Computed values

Ba6NiAu [P-31c], (10-10) surface, 13.3 Å film; HSE (remark: doubtful: it includes the strain energy of another functional's geometry); surface energy γ: 0.33 J m-2
Fr$_2$RbSb [P6$_3$/mmc]; r²SCANh; calculated largest energy gap near the Fermi level: 0.460 eV; calculated HOMO-LUMO gap: 0.460 eV
BaNiGe [Cmce]; MACE-MPA-0 (machine-learned potential); bulk elastic modulus: 52 GPa
Ga7As5Sb2 [P1], neutral Ga-on-As antisite (site 3 of 5), 28-atom cell; r²SCAN; mean outward relaxation of the nearest neighbours around the defect: -0.028 Å; largest host-atom relaxation distance: 0.100 Å
In2MnZnF6 [Fm-3m]; LDA+U; max. atomic spin moment m$_s$: 4.680 Bohr magnetons
Ru$_3$CuNiAl$_5$ [Pm]; r²SCAN (remark: doubtful); mixing energy relative to Ru$_3$Ni$_2$Al$_5$ and Ru$_3$Cu$_2$Al$_5$ in the P2/m structure: -3.140 meV atom⁻¹
Sc$_3$C [R$\bar{3}$m]; optB88-vdW; density of states within about 0.2 eV of the Fermi energy: 1.318 states/eV per atom; average Fermi velocity: 1.464 10⁵ m/s
Pd12AuSn3 [P4/mmm], neutral Pd vacancy (site 2 of 5), 32-atom cell; GGA-PBEsol; density of states within about 0.4 eV of the Fermi energy: 0.727 states/eV per atom
Ba$_3$Ca [P$\bar{6}$m2]; GGA-PBEsol; mean atomic volume: 53.3 Å^3/atom
IrRhGe4 [I41/amd]; PET-MAD-S 1.6 (machine-learned potential); bulk elastic modulus: 133 GPa
Ga$_4$Al$_3$P$_3$As$_4$ [R3m], $\mathrm{P_{i}}^{×}$ defect, 42 atoms/cell; AM05 (remark: doubtful); total magnetization of the cell: 0.307 Bohr magnetons; max. atomic spin moment m$_s$: 0.063 Bohr magnetons
ZrNiCuAl [P$\bar{3}$m1], $\mathrm{Hg_{Al}}$ defect (next to 6 Ni), 1-in-8 replacement; r²SCAN; density of states within about 0.4 eV of the Fermi energy: 0.534 states/eV per atom
PbSn$_5$Se$_6$(010) surface [C2/m], thickness t = 12.7 Å; HSE; VBM depth below vacuum: 4.92 eV
BaSnOsO$_6$ [C2]; r²SCAN; density of states within about 0.4 eV of the Fermi energy: 0.678 states/eV per atom
HfSnS$_2$Te$_2$ [P$\bar{3}$m1]; optB88-vdW; density of states within about 0.4 eV of the Fermi energy: 0.251 states/eV per atom
Nb$_5$In [P4/mmm], $\mathrm{V_{In}}^{×}$ defect, 24 atoms/cell; HSE; density of states within about 0.4 eV of the Fermi energy: 0.736 states/eV per atom
TiPt$_2$Al [P4/mmm]; r²SCAN+SOC; density of states within about 0.4 eV of the Fermi energy: 0.688 states/eV per atom
TaNbAu [Ima2]; r²SCAN; average distance from Ta to its 5 nearest neighbors: 2.783 Å
Ti$_2$Se$_3$ [P2$_1$/m]; r²SCAN; unit cell dimension a: 6.496 Å; b-axis lattice constant: 3.608 Å; cell length c: 9.084 Å; density: 5.359 g/cm3; mean nearest-neighbor separation: 2.535 Å; conventional unit-cell parameter β: 104.5 °
Pb$_2$CdSeTe$_2$(11$\bar{2}$0) surface [P3m1], thickness t = 6.6 Å; BLYP; EA: 3.91 eV
Cd$_2$Zn$_3$S$_2$Se$_3$(11$\bar{2}$0) surface [R3m], thickness t = 8.0 Å; GGA-PBEsol; EA: 4.06 eV
Mo3VS3Te5 [P1], Bi substituting for Mo (site 1 of 3), 1 in 6; r²SCAN+rVV10; density of states within about 0.4 eV of the Fermi energy: 0.469 states/eV per atom
Cu$_8$Sb [I4/mmm], $\mathrm{V_{Cu}}^{×}$ defect (next to 11 Cu and 1 Sb), Cu-rich limit, 27-atom supercell; r²SCAN; energy of formation: 0.94 eV
Ta3Mo4 [R-3m]; PET-OMat-S (machine-learned potential); heat of formation: -0.18 eV/atom